Calculated properties

a single H atom trapped in an O vacancy in low-density amorphous InGaZnO₄ (4.75 g cm⁻³) (H attached to both Zn (1.74 Å) and In (1.77 Å), 2.77 Å from the closest O, charge state q = +1) was studied in r2SCAN meta-GGA (remark: a learned potential made the glass; this method's wavenumbers just missed their lab check), where its highest harmonic wavenumber of H equals 1710 cm⁻¹ and its H Bader charge equals -0.37 e.